DFT results

a thermal average over PBEsol's bands (fitted to HSE06's, with spin-orbit coupling) gives Cd4BeTe5 (space group I-4) (carriers: electrons) an electron conductivity mass m*c from the HSE06 band structure of 0.130 m_0.
a thermal average over PBEsol's bands (fitted to HSE06's) predicts that Ga3AlP4 (space group I-42m) (carriers: electrons) has an electron conductivity mass m*c from the HSE06 band structure of 0.401 m_0.